{"formula": "rutile GeO2", "sg": "P42/mnm", "case": "As on Ge's site next to Si on Ge's site, charge 0, spin 1/2, about C2v symmetry, nucleus: O with 2 Ge at 1.86 to 1.88 Å and 1 As at 1.95 Å, 1.95 Å from the atom with the most spin, mean of 2 alike", "xc": "PBEsol on HSE06 geometries", "remark": "this charge is never the stable one", "¹⁷O isotropic hyperfine coupling constant [MHz]": -100, "uniaxial hyperfine constant b of the oxygen-17 nucleus (A∥ = a + 2b) [MHz]": -8.64, "quadrupolar coupling constant χ of oxygen-17 [MHz]": 8.00, "spin-up minus spin-down electron count in the atom's Voronoi cell [electrons]": 0.061}
{"formula": "magnesium oxide (MgO)", "sg": "Fm-3m, cubic", "case": "N_O-Na_Mg pair, charge 0, spin 1, about C2v symmetry, nucleus: O with 6 Mg at 2.09 to 2.15 Å, 2.92 Å from the atom with the most spin, mean of 2 alike", "xc": "DD-PBE0 on HSE06 geometries", "¹⁷O isotropic hyperfine coupling constant [MHz]": -4.76, "uniaxial hyperfine constant b of the oxygen-17 nucleus (A∥ = a + 2b) [MHz]": -4.33, "quadrupolar coupling constant χ of oxygen-17 [MHz]": -1.00, "spin-up minus spin-down electron count in the atom's Voronoi cell [electrons]": 0.046}
{"formula": "α-alumina", "sg": "R-3c, rhombohedral", "case": "Ge_Al-Si_Al pair, charge +1, spin 1/2, about C1 symmetry, nucleus: O with 3 Al at 1.85 to 1.97 Å and 1 Ge at 1.94 Å, 1.94 Å from the atom with the most spin", "xc": "DD-PBE0 on HSE06 geometries", "remark": "this charge is never the stable one", "¹⁷O isotropic hyperfine coupling constant [MHz]": -138, "uniaxial hyperfine constant b of the oxygen-17 nucleus (A∥ = a + 2b) [MHz]": -20.0, "spin-up minus spin-down electron count in the atom's Voronoi cell [electrons]": 0.118}
{"formula": "monoclinic zirconia", "sg": "P2_1/c, monoclinic", "case": "La_Zr-Nb_Zr pair, charge -1, spin 1/2, about C1 symmetry, nucleus: O with 1 Zr at 2.02 Å, 1 Nb at 2.03 Å and 1 La at 2.41 Å, 2.03 Å from the atom with the most spin", "xc": "PBEsol on HSE06 geometries", "¹⁷O isotropic hyperfine coupling constant [MHz]": 4.64, "uniaxial hyperfine constant b of the oxygen-17 nucleus (A∥ = a + 2b) [MHz]": -3.29, "quadrupolar coupling constant χ of oxygen-17 [MHz]": -1.62, "spin-up minus spin-down electron count in the atom's Voronoi cell [electrons]": 0.036}
{"formula": "monoclinic hafnium oxide", "case": "La_Hf-W_Hf pair, charge 0, spin 1/2, about C1 symmetry, nucleus: O with 1 W at 1.94 Å and 2 Hf at 2.16 to 2.17 Å, 1.94 Å from the atom with the most spin", "xc": "r²SCAN on HSE06 geometries", "remark": "in a test radical the isotropic part was over 25% off the all-electron value", "¹⁷O isotropic hyperfine coupling constant [MHz]": -1.09, "uniaxial hyperfine constant b of the oxygen-17 nucleus (A∥ = a + 2b) [MHz]": -5.47}
{"formula": "ordered Hf0.5Zr0.5O2", "sg": "Pc, monoclinic", "case": "Cr_Hf, polar orthorhombic phase, Hf and Zr in alternate (001) planes, charge +1, spin 1/2, about C1 symmetry, nucleus: O with 1 Cr at 1.83 Å, 1 Hf at 2.09 Å and 1 Zr at 2.24 Å, 1.83 Å from the atom with the most spin", "xc": "HSE06", "remark": "may be spin-contaminated", "¹⁷O isotropic hyperfine coupling constant [MHz]": 4.37, "uniaxial hyperfine constant b of the oxygen-17 nucleus (A∥ = a + 2b) [MHz]": -5.56, "quadrupolar coupling constant χ of oxygen-17 [MHz]": -4.03, "EFG asymmetry parameter η": 0.27, "spin-up minus spin-down electron count in the atom's Voronoi cell [electrons]": -0.002, "local s-channel spin population (PAW-sphere projection) [electrons]": -0.001}
{"formula": "beta-Ga2O3", "sg": "C2/m", "case": "Li on Ga's site next to a vacancy of O, charge -1, spin 1/2, on the O site with 3 Ga at a mean 1.91 Å and the Ga site with 6 O at a mean 2.00 Å, about C1 symmetry, nucleus: O with 3 Ga at 1.85 to 1.94 Å, 1.85 Å from the atom with the most spin", "xc": "HSE06", "remark": "this charge is never the stable one", "¹⁷O isotropic hyperfine coupling constant [MHz]": -45.9, "uniaxial hyperfine constant b of the oxygen-17 nucleus (A∥ = a + 2b) [MHz]": -10.0, "quadrupolar coupling constant χ of oxygen-17 [MHz]": 6.81, "EFG asymmetry parameter η": 0.15, "spin-up minus spin-down electron count in the atom's Voronoi cell [electrons]": 0.059, "local s-channel spin population (PAW-sphere projection) [electrons]": 0.005}
{"formula": "cubic yttrium oxide", "case": "Ca_Y-Zr_Y pair, charge +1, spin 1/2, on the Y site with 6 O at a mean 2.28 Å and the Y site with 6 O at a mean 2.28 Å, about C1 symmetry, nucleus: O with 4 Y at 2.25 to 2.34 Å, 2.85 Å from the atom with the most spin", "xc": "PBEsol on HSE06 geometries", "¹⁷O isotropic hyperfine coupling constant [MHz]": -4.25, "uniaxial hyperfine constant b of the oxygen-17 nucleus (A∥ = a + 2b) [MHz]": -13.8, "quadrupolar coupling constant χ of oxygen-17 [MHz]": 1.07, "spin-up minus spin-down electron count in the atom's Voronoi cell [electrons]": 0.091}